DFT results

Calculations on GePtSiZr (Pm) with r2SCAN yield a density of states within about 0.2 eV of the Fermi level of 0.469 states/eV per atom.
Calculations on LaTaO4 (P-4m2) (on the lattice of LuTaO4) with PBEsol yield a hole mass (harmonic mean over directions) of 1.081 m_e.
With MACE-MPA-0 (machine-learned potential), we obtain for ordered HgS0.8Te0.2 (I-4m2) (under biaxial strain of +1% in the (100) plane) a volume of 29.3 Å³ per atom.
With LAK, we obtain for AlCoRhTi (Pmmm) (remark: doubtful: it includes the strain energy of another functional's geometry) a formation energy of -0.69 eV per atom.
Calculations on ordered Si0.125Ge0.875 (Cm) (at a pressure of 4 GPa) with PBEsol (remark: doubtful: the gap is so narrow that the bands may be crossed or inverted) yield a calculated smallest direct gap of 0.073 eV.
With PBEsol, we obtain for spinel CrCuS4Ti (Imma) a volume of 16.8 Å³ per atom.
With PBE+D3(BJ), we obtain for ordered Sn0.5Si0.5O2 (C2) (under biaxial strain of -1.2% in the (010) plane) a calculated band gap of 2.08 eV.
Calculations on CMoN3TaTi2 (P3m1) (in the TaMoW2CN3 lattice) with r2SCAN yield a magnetic moment of 0.22 μB per atom.
With HSEsol, we obtain for LaBiAl2O6 (P4/nbm) (remark: doubtful: it includes the strain energy of another functional's geometry) an energy relative to the I-42m order of 2.795 meV/atom.
With PBE, we obtain for La2O6ScTi (P4/mmm) a formation energy of -3.26 eV per atom.
Calculations on Ru4Ir3 (P3m1) (at 3 GPa) with PET-OMAD-S (machine-learned potential) yield a volume of 13.5 Å³ per atom.
With PET-OMat-S (machine-learned potential), we obtain for HfZr2Se6 (Immm) a volume of 23.7 Å³ per atom.